Calculated properties

[ωB97M-V//ωB97X-D3(BJ)] gas-phase dissociative ionization e⁻ + WHEt5 → WEt5 + H⁺ + 2 e⁻ (remark: not checked against measurements): thermochemical reaction threshold ΔE(0 K) = 15.59 eV
[r2SCAN-D4//ωB97X-D3(BJ)] gas-phase dissociative ionization e⁻ + Ti(NMe2)3(OSiH3) → Ti(NMe2)3⁺ + SiH3O + 2 e⁻ (remark: not checked against measurements): thermochemical reaction threshold ΔE(0 K) = 10.78 eV